{"formula": "potassium thallium copper chloride (K2TlCu2Cl6)", "sg": "C2/m", "xc": "r2SCAN+U+rVV10", "ρ × λ (worst axis) [×10⁻¹⁶ Ω m²]": 679, "spin polarization P of the electric current [%]": -100}
{"formula": "intermetallic Pd3Ag2Sn", "sg": "Cmmm", "xc": "r²SCAN", "ρ × λ (worst axis) [×10⁻¹⁶ Ω m²]": 20.4}
{"formula": "TiNb2V2B6", "sg": "Cmmm", "xc": "r²SCAN", "ρ × λ (worst axis) [×10⁻¹⁶ Ω m²]": 22.4}
{"formula": "intermetallic Mg2AgBi", "sg": "P4/mmm", "xc": "r²SCAN", "ρ × λ (worst axis) [×10⁻¹⁶ Ω m²]": 12.2}
{"formula": "intermetallic Rh7Ir5", "sg": "Cmmm", "xc": "r²SCAN", "ρ × λ (worst axis) [×10⁻¹⁶ Ω m²]": 4.73}
{"formula": "intermetallic Nb2V4W5", "sg": "P-1", "xc": "r²SCAN", "ρ × λ (worst axis) [×10⁻¹⁶ Ω m²]": 10.2}
{"formula": "yttrium nickel rhodium arsenide (Y2NiRh4As3)", "sg": "P-4m2", "xc": "r²SCAN", "ρ × λ (worst axis) [×10⁻¹⁶ Ω m²]": 33.6, "spin polarization P of the electric current [%]": 29}
{"formula": "magnesium platinum tin phosphide (MgPt7Sn2P2)", "sg": "I4/mmm", "xc": "r²SCAN", "ρ × λ (worst axis) [×10⁻¹⁶ Ω m²]": 24.8}